First-principles data

compound & system & method & remark & harmonic wavenumber [cm-1] & harmonic wavenumber with D in place of H [cm-1] \\
\hline
amorphous SiO$_2$ surface model (OH coverage = 4.1 nm⁻²) & band of the antisymmetric Si-C stretch of CH3 bonded to Si (mixed with the skeletal bend at Si bonded to two C and two O; rock of CH3 bonded to Si; one mode per cell) at the reacting site after the step O-H* + SiMe3(OEt) → O-SiMe2(OEt)* + CH4, 1.5 nm² surface cell & r2SCAN+rVV10 & such values missed their lab check in r2SCAN+rVV10; one small patch, and a learned potential made the glass; the product may have lower forms & 823 & 739 \\